{"compound": "P8SeS3", "space_group": "P1, No. 1", "method": "r2SCAN+D4+SOC", "remark": "doubtful: it includes the strain energy of another functional's geometry", "excess enthalpy over a mechanical mixture of C2/m P2Se and C2/m P2S [meV per atom]": 0.358}